When non-crystalline Al19.6Mg10.5Si8.2B7.3O28.8N25.6 is calculated with r2SCAN with HSE06's shift (remark: a learned potential made the glass), the calculated Tauc bandgap Eg is 4.73 eV and the refractive index at 633 nm is 1.809.

We ran r2SCAN with HSE06's shift on non-crystalline Si26Al12B2O33.6N26.4 (remark: a learned potential made the glass) and found that its calculated Tauc bandgap Eg is 5.28 eV and its refractive index at 633 nm is 1.776.

We ran r2SCAN with HSE06's shift on non-crystalline Si-Na-O (cation ratio Si:Na = 84:16) (remark: a learned potential made the glass) and found that its calculated Tauc bandgap Eg is 6.92 eV and its refractive index at 633 nm is 1.458.

When non-crystalline Si38.5Ca2O20.2N39.2 is calculated with r2SCAN with HSE06's shift (remark: a learned potential made the glass), the calculated Tauc bandgap Eg is 4.65 eV and the refractive index at 633 nm is 1.882.